cubic Fr2NaAsBr6 (Fm-3m) was studied in HSE12, where its calculated band gap equals 3.47 eV. Zn at the Ge position (Zn$_{Ge}$) in GeNi$_{5}$Si (P4/mmm, no. 123) (1/4 substitution) was studied in DFT (LDA), where its density of states within about 0.4 eV of the Fermi level equals 0.800 states/eV per atom. A (10$\bar{1}$0) thin film of InNSc$_{2}$ (thickness ≈ 14 Å, indices referred to the ordered cell, Al substituted for the outermost In) was studied in DFT-PBEsol, where its density of states within about 0.2 eV of the Fermi level equals 0.687 states/eV per atom. Within hybrid DFT (HSE06), AlMo$_{2}$W$_{3}$ (Cm, no. 8) is found to have a volume of 15.5 Å³/atom. B at the Al position (B$_{Al}$) in Al$_{2}$CuO$_{4}$ (Fd$\bar{3}$m, no. 227) (1/16 substitution) was studied in DFT (r2SCAN), where its density of states within about 0.4 eV of the Fermi level equals 0.142 states/eV per atom, its spin polarisation near the Fermi level equals -92.62 %, its net spin moment of the cell equals 8 μB and its largest spin moment on one atom equals 0.706 μB. Within DFT (r2SCAN), In substituting for Hg (site 2 of 2) in MgHgZnS3 (P3m1) (1 in 8) is found to have a lattice constant a of 3.996 Å, a lattice constant c of 19.81 Å, a mean distance from the doped site to its 4 nearest neighbours of 2.504 Å and a change in volume per atom of 0.755 %. C substituting for O (4-fold site) in high-pressure clinoenstatite (MgSiO3) (C2/c) (8.33% C) was studied in v2-sregTM, where its calculated widest gap near the Fermi level equals 1.729 eV and its calculated gap between filled and empty levels equals 1.729 eV. In experiments on undoped MgSiO3 (enstatite, Pbca), the band gap is 8.8 eV (300 K, normal-incidence specular reflectance). A neutral vacancy on the In sublattice (V$_{In}$) (4-fold site) in Ba$_{2}$Ga$_{4}$In$_{3}$Zn (P$\bar{4}$m2, no. 115) (30-atom supercell) was studied in TM, where its density of states within about 0.4 eV of the Fermi level equals 0.377 states/eV per atom. Within DFT (r2SCAN), Re at the Ta position (Re$_{Ta}$) in O$_{5}$Ta$_{2}$ (Cmmm, no. 65) (1/8 substitution) (remark: doubtful) is found to have a calculated widest gap near the Fermi level of 1.107 eV. In experiments on undoped O5Ta2 (phase not stated), the band gap is 3.9 eV. Within DFT (r2SCAN), Sb at the Te position (Sb$_{Te}$) (site 3 of 4) in Mg$_{3}$Se$_{4}$Te$_{4}$Zn$_{5}$ (Pm, no. 6) (1/8 substitution) is found to have a lattice constant a of 10.21 Å, a lattice constant b of 4.158 Å, a lattice constant c of 10.22 Å, a mean distance from the doped site to its 4 nearest neighbours of 2.647 Å and a change in volume per atom of -0.247 %. Neutral antisite Co on the Y sublattice (Co$_{Y}$) in CoGeY (P4/nmm, no. 129) (24-atom supercell) was studied in r2SCAN+rVV10, where its density of states within about 0.4 eV of the Fermi level equals 0.665 states/eV per atom, its spin polarisation near the Fermi level equals 2.12 %, its net spin moment of the cell equals 5.488 μB and its largest spin moment on one atom equals 2.107 μB. Within TM, MoSSe$_{3}$W (P2$_{1}$/m, no. 11) is found to have a hole mass (harmonic mean over directions) of 0.950 m_e. Within BEEF-vdW, monoclinic CoGe is found to have a density of states within about 0.4 eV of the Fermi level of 0.735 states/eV per atom. Hg$_{4}$MgSeTe$_{4}$ (Imm2, no. 44) was studied in PET-MAD-S 1.6 (machine-learned potential), where its bulk modulus equals 40 GPa. Al$_{7}$Ti (C2/m, no. 12) was studied in DFT-PBEsol, where its density of states within about 0.4 eV of the Fermi level equals 0.506 states/eV per atom. Within HSE12s, an AlLa$_{2}$Mg(110) slab (Fm$\bar{3}$m, no. 225) (13.5 Å thick) is found to have a calculated band gap of 0.00 eV. Within DFT (r2SCAN), a neutral O vacancy (6-fold site) in Mg6MnO8 (Fm-3m) (30-atom cell, from the pure elements) is found to have a formation energy of 7.37 eV. Neutral antisite Zn on the Te sublattice (Zn$_{Te}$) (site 2 of 6) in Cd$_{3}$Te$_{8}$Zn$_{5}$ (Pmm2, no. 25) (pure-element reservoirs, 32-atom supercell) was studied in DFT-PBEsol (remark: doubtful), where its formation energy equals 2.98 eV. Ag$_{2}$InSSe$_{2}$ (Cc, no. 9) was studied in SCAN+rVV10, where its density of states within about 0.4 eV of the Fermi level equals 0.516 states/eV per atom. A neutral native Ti interstitial (Ti$_{i}$) in PdTi$_{5}$ (P4/mmm, no. 123) (24-atom cell, Ti-rich growth conditions) was studied in PET-MAD-S 1.6 (machine-learned potential), where its formation energy equals 2.80 eV. Ti substituting for W in CrWN2 (Cm) (1 in 8) was studied in hybrid DFT (HSE06) (remark: doubtful: it includes the strain energy of another functional's geometry), where its substitution energy equals -4.13 eV. A (10$\bar{1}$0) thin film of Ge$_{2}$Pd$_{3}$SiTi$_{3}$ (thickness ≈ 11 Å, indices referred to the ordered cell, Pt substituted for the outermost Ge) was studied in DFT (r2SCAN), where its magnetic moment equals 0.31 μB/atom. Within HISS, Co at the Cu position (Co$_{Cu}$) in CuInSiTe$_{4}$ (I$\bar{4}$, no. 82) (1/5 substitution) is found to have a net spin moment of the cell of 4 μB and a largest spin moment on one atom of 2.555 μB. Re at the Ti position (Re$_{Ti}$) in ramsdellite O$_{2}$Ti (Pnma, no. 62) (1/8 substitution) was studied in hybrid DFT (HSE06), where its lattice constant a equals 9.505 Å, its lattice constant b equals 2.970 Å, its lattice constant c equals 4.877 Å, its mean distance from the doped site to its 6 nearest neighbours equals 2.007 Å and its change in volume per atom equals 1.044 %. Co$_{3}$Cu$_{4}$Ni (Amm2, no. 38) was studied in DFT-PBEsol, where its density of states within about 0.4 eV of the Fermi level equals 0.909 states/eV per atom, its spin polarisation near the Fermi level equals -59.91 % and its largest spin moment on one atom equals 1.562 μB. H at the N position (H$_{N}$) (next to 2 Mg and 4 Zr) in MgN$_{5}$Zr$_{4}$ (I4/m, no. 87) (1/15 substitution) was studied in DFT (r2SCAN), where its substitution energy equals 3.78 eV. The (11-20) surface of SnGe4S2Se3 (R3m) (7.8 Å film) was studied in DFT (r2SCAN) (remark: doubtful: the cells may differ in a second way, such as a distortion that only some of them made, so their differences needn't come from the stated change), where its calculated band gap equals 1.01 eV. Within hybrid DFT (HSE06), the (001) surface of TaMoB (Cmcm) (6.3 Å film) is found to have a calculated band gap of 0.00 eV. CoGdPb$_{2}$Si (Fmm2, no. 42) was studied in DFT-PBEsol, where its bulk modulus equals 81 GPa. Within DFT (r2SCAN), a neutral vacancy on the Zr sublattice (V$_{Zr}$) in CoMgZr (Cmcm, no. 63) (36-atom supercell) (remark: doubtful) is found to have a net spin moment of the cell of 5.598 μB. Within SevenNet-0 (machine-learned potential), a neutral Y vacancy (12-fold site) in Y6RuGa2 (P31m) (27-atom cell, from the pure elements) (remark: doubtful: it relaxed to a cell whose proportions differ from the given one's by over 8%) is found to have a formation energy of 1.50 eV. Within PBEsol+D3, orthorhombic ordered In0.75Al0.125Ga0.125Sb (Amm2) is found to have an energy of mixing from In3GaSb4 and In3AlSb4 in the I-42m structure of 0.182 meV/atom.